| compound | case | theory | remark | result |
|---|---|---|---|---|
| a-In-Ga-O (cation ratio In:Ga = 2:1) | H atom (neighbours Ga at 1.63 Å (which has 3 O), In at 1.95 Å (4 O); nearest O at 2.55 and 2.70 Å; H at 2.15 Å) at an O vacancy holding two H (charge 0; as two H on metals; the missing O was bonded to 2 In and 2 Ga; nearest metals Ga at 2.0 Å, Ga at 2.0 Å, In at 2.6 Å, In at 2.6 Å and Ga at 3.5 Å) | r2SCAN | such values missed their lab check, which had only other elements; a learned potential made the glass | ²H quadrupole coupling constant C_Q 0.072 MHz; asymmetry parameter η of the electric field gradient tensor 0.28 |
| bare tetragonal SrTiO3(001), TiO2-ended | ordered monolayer of the sulfonic acid C4H10O3S (R-SO3H → RSO3* + H*, R = butyl, H* on a surface anion) | rev-vdW-DF2 | not checked against measurements; a small difference, which magnifies errors | ΔE per added molecule (2.20 → 3.30 molecules/nm², ΔE < 0 favorable) -3.1 eV; ΔE per added molecule (3.30 → 4.95 molecules/nm², ΔE < 0 favorable) -0.8 eV |